First-principles data

DFT-PBEsol run on SnPbMgS3 in P3m1 finished: average volume per atom = 22 Å^3/atom
PET-OMat-S (machine-learned potential) run on Au3AgCsRbP2 in Cm finished: average volume per atom = 34 Å^3/atom
vdW-DF2 run on Sn3S5Se in R3 finished: average volume per atom = 26 Å^3/atom
N12 run on KLaSTe in R3m finished: average volume per atom = 33 Å^3/atom
optB86b-vdW run on half-Heusler PdYSb, (001) biaxial strain, ε = -2.4% finished: average volume per atom = 23 Å^3/atom
DFT-PBEsol run on Cu2Ni3Ge in Cmmm finished: average volume per atom = 11 Å^3/atom
r²SCAN+D3(BJ) run on 2H-SnS2 in P-3m1 finished: average volume per atom = 23 Å^3/atom
DFT-PBEsol run on WVN in P31m finished: average volume per atom = 11 Å^3/atom